## low-density a-InGaZnO4 (ρ = 5.24 g/cm³), O atom (neighbours Ga at 1.83 Å (which has 4 O), Zn at 2.03 Å (4 O), Zn at 2.03 Å (4 O), Zn at 2.22 Å (3 O); 2.85 Å from the defect) at interstitial H (charge -1; as H on metal; nearest metals Zn at 1.6 Å, Zn at 2.6 Å, Ga at 2.7 Å, Zn at 3.1 Å and In at 3.1 Å)
HSE06 ΔSCF on r²SCAN geometries results
remark: not checked against measurements; a learned potential made the glass; usually not the lowest form at this charge; without the cell's charged background, about 0.2 eV higher per unit of positive charge
O 1s chemical shift in binding energy, referenced to the average of all O sites in the defect-free film: 0.19 eV

## amorphous SiO2 with 4.1 Si-CH3 groups/nm², O atom (in C2H4O; bonded to C, and to Si of the surface) of reacted MeCHO (turned into C3H7O (with CH3 from the slab, on Si)), coverage 0.69 × 10¹⁴ cm⁻²
HSE06 ΔSCF on r²SCAN+rVV10 geometries results
remark: not checked against measurements; one small patch, and a learned potential made the glass; other products may be lower
core-level O 1s binding-energy shift (relative to O bonded to C in gaseous MeCHO): -1.69 eV